Ba$_{2}$Ag$_{2}$ZnO$_{2}$Se$_{2}$ (space group I4/mmm) by PBEsol → volume 19.3 Å3/atom
calcium hafnate (10$\bar{1}$1) (space group R$\bar{3}$), 9.1 Å film by HSE06 → ionization potential 6.10 eV
Sr$_{2}$CuAsO (space group P2$_{1}$/m) by HSE06 → E$_{form}$ -1.54 eV per atom
Sn$_{4}$PtSe$_{10}$ (space group P$\bar{3}$m1), neutral native Se interstitial, 45-atom cell, from the pure elements by rVV10 (remark: doubtful: the cells may differ in a second way, such as a distortion that only some of them made, so their differences needn't come from the stated change) → energy of formation 0.75 eV
K$_{2}$SrZn$_{2}$S$_{4}$ (010) (space group C2/m), 4.0 Å film by HSE06 → ionization potential 5.18 eV
RbLi2SbSe4 (space group I-42m) by B3LYP+SOC → computed largest energy gap near the Fermi level 2.655 eV, computed highest occupied to lowest unoccupied eigenvalue gap 2.655 eV
Ta$_{2}$Sn$_{3}$S$_{2}$Se$_{8}$ (space group P3m1), neutral Se monovacancy (site 6 of 8), 45-atom cell by r2SCAN+D3(BJ) → average outward relaxation of the first-neighbor shell around the defect 0.006 Å, largest host-atom relaxation distance 0.640 Å
HgNO$_{3}$I (space group Pnma), neutral interstitial Cu, 48-atom cell by EV93 → net magnetic moment of the simulation cell (spin only) 1.011 μ_B, highest spin moment of any atom 0.277 μ_B
Sc$_{4}$Co$_{2}$Cu (space group R$\bar{3}$m) by r2SCAN+rVV10 → computed band gap E$_{g}$ 0.00 eV
Ag$_{5}$F$_{4}$Br (100) (space group I4/m), 7.8 Å film by HSE06 (remark: doubtful: the cells may differ in a second way, such as a distortion that only some of them made, so their differences needn't come from the stated change) → ionization potential 6.38 eV
Cu3Au-type Pd$_{3}$Sn, Mo at the Sn position, 1 in 8 by LDA+SOC (remark: doubtful: the moment doesn't fit the electron count, so bands are partly filled on this k-mesh) → computed highest occupied to lowest unoccupied eigenvalue gap 0.000 eV
AuCu$_{7}$Sn$_{8}$ (space group P$\bar{3}$m1), neutral Sn monovacancy (site 2 of 4), 48-atom cell by r²SCAN → DOS near E$_{F}$ (about ±0.4 eV) 0.326 states/eV per atom
Zr$_{2}$RhAu$_{6}$ (001) (space group C2/m), 12.5 Å film by vdW-DF2 → work function φ 4.60 eV
Ba$_{2}$MgS$_{2}$I$_{2}$ (100) (space group I4/mmm), 12.4 Å film by WC → ionization potential 4.10 eV
C15 HfCr$_{2}$, neutral Hf monovacancy, 24-atom cell by PBEsol → DOS near E$_{F}$ (about ±0.4 eV) 1.068 states/eV per atom
CaF2-type nickel disilicide, In at the Ni position, 1 in 16 by r2SCAN+rVV10 → substitution energy 5.29 eV
ScTi$_{3}$ (space group Pmmn) by r²SCAN → unit-cell edge length a 4.707 Å, b lattice parameter 6.059 Å, c 5.285 Å
strontium stannate (space group Imma), Hf at the Sr position, 1 in 8 by r²SCAN → unit-cell edge length a 5.789 Å, b lattice parameter 8.128 Å, c 5.760 Å, avg. dopant–NN distance (5 neighbors) 2.110 Å, ΔV$_{atom}$/V$_{atom}$ 2.167 %
MgLa$_{2}$ (100) (space group Cmcm), 5.7 Å film by HSE06 → work function φ 2.90 eV
CsTiTe$_{2}$ (space group C2/c), neutral Te on the Ti site, 32-atom cell by LDA → computed highest occupied to lowest unoccupied eigenvalue gap 0.067 eV
In$_{3}$Al$_{3}$PAs$_{5}$ (space group P1), neutral native Al interstitial, 36-atom cell by r²SCAN → largest host-atom relaxation distance 0.217 Å
Li$_{2}$PbSnS$_{2}$Se$_{2}$ (space group C2), neutral S monovacancy, 32-atom cell by r²SCAN → average outward relaxation of the first-neighbor shell around the defect 0.023 Å, largest host-atom relaxation distance 0.523 Å
AuCu (101) (space group I4$_{1}$/amd), 10.3 Å film by HSEsol+SOC (remark: doubtful: it includes the strain energy of another functional's geometry) → specific surface energy 1.66 J m-2
K$_{2}$MgSnTe$_{4}$ (space group I$\bar{4}$2m), neutral K monovacancy, 32-atom cell, from the pure elements by r²SCAN → energy of formation 3.14 eV
Ba$_{2}$AuCuAs$_{2}$ (11$\bar{2}$0) (space group P$\bar{6}$m2), 6.6 Å film by r²SCAN → ionization potential 3.49 eV
Mn2Fe2PdNi3 (space group P4/mmm), (110) surface, 9.3 Å film by PBEsol → nearest-neighbor distance averaged over all atoms 2.438 Å, separation of the film's two opposite outermost atomic planes 7.858 Å, smallest interatomic separation 2.367 Å
Ag$_{2}$RhBr$_{6}$ (space group P$\bar{3}$1m), ultrathin sheet, 2 layers by rVV10 → DOS near E$_{F}$ (about ±0.2 eV) 0.978 states/eV per atom
TaW (311) (space group Fd$\bar{3}$m), 5.8 Å film by HISS → computed band gap E$_{g}$ 0.00 eV
LuY$_{2}$Fe$_{9}$ (space group R$\bar{3}$m) by r²SCAN → unit-cell edge length a 5.156 Å, c 24.29 Å, density ρ 7.621 g cm⁻³, nearest-neighbor distance averaged over all atoms 2.584 Å, mean separation ⟨d⟩ between iron and its 6 closest neighbors 2.515 Å
tetragonal CsAgCl$_{2}$ by r2SCAN0 → computed largest energy gap near the Fermi level 4.771 eV, computed highest occupied to lowest unoccupied eigenvalue gap 4.771 eV; vs observed: CsAgCl2 (Cmcm): optical gap = 4.38 eV (powder, indirect, microcrystals grown with NaCl additive (Na/Ag = 0.5), Tauc plot)
Al2Se3 (space group Imm2), (110) surface, 7.3 Å film by HSE03 → computed minimum vertical band gap 3.194 eV; vs observed: bulk Al2Se3 (wurtzite, P63mc): band gap = 3.1 eV (298 K)
Nb$_{2}$RuCo$_{3}$ (10$\bar{1}$0) (space group P6$_{3}$/mmc), 12.4 Å film by r2SCAN+rVV10 (remark: doubtful: it includes the strain energy of another functional's geometry) → specific surface energy 2.92 J m-2